First-principles data

Within HSE06+D3(BJ), SnPtS3Se (space group Cm) (+3% uniaxial deformation along [001]) is found to have a calculated band-gap energy of 1.05 eV. Within r2SCAN+D3(BJ), CdHfO3 (cadmium hafnium oxide) (space group Cmcm) is found to have a calculated band-gap energy of 3.28 eV. Within HSE06 hybrid DFT, YPt3B (space group P4mm) is found to have a calculated band-gap energy of 0.00 eV. CaSc2B2O7 (space group R32) (at 2 GPa) was studied in EV93, where its calculated band-gap energy equals 5.00 eV. Within HSE06 hybrid DFT, RbLaO2 (rubidium lanthanum oxide) (space group R-3m) is found to have a calculated band-gap energy of 4.84 eV. Within HSE06 hybrid DFT, Zr6GaSi (space group P-6m2) is found to have a calculated band-gap energy of 0.00 eV. Within HSE06 hybrid DFT, In2Ge2ScGaTe6 (space group C2) is found to have a calculated band-gap energy of 0.00 eV. Within DFT (PBEsol), Sn2HfGeN4 (space group Cm) (+3% uniaxial strain along [010]) is found to have a calculated band-gap energy of 1.20 eV. Rb2YScSe4 (space group P2/m) (+1.2% uniaxial strain along [001]) was studied in DD-r2SCANH, where its calculated band-gap energy equals 3.09 eV. IrPt4Al5 intermetallic (space group P4/m) was studied in TM, where its calculated band-gap energy equals 0.00 eV. MgZnPb2Br8 (magnesium zinc lead bromide) (space group C2/m) (-1.5% uniaxial deformation along [010]) was studied in HSE06+D3(BJ), where its calculated band-gap energy equals 3.34 eV. Within HSE06+D3(BJ), Sc4SSe3Te2 (space group R3m) (on the lattice of In4SSe3Te2) is found to have a calculated band-gap energy of 1.39 eV. Within r2SCAN+rVV10, Mg2Zn2S3Te (space group Amm2) (external pressure of 3 GPa) is found to have a calculated band-gap energy of 1.58 eV. CsTlO2 (cesium thallium oxide) (space group R-3m) (-0.75% biaxial strain parallel to (0001)) was studied in PBEsol+SOC, where its calculated band-gap energy equals 1.08 eV. trigonal AgC2N3 (+3% uniaxial deformation along [1-100]) was studied in LC-ωPBE+SOC, where its calculated band-gap energy equals 9.56 eV. HgGeSe (space group Pmn21) was studied in DFT (PBEsol), where its calculated band-gap energy equals 0.00 eV.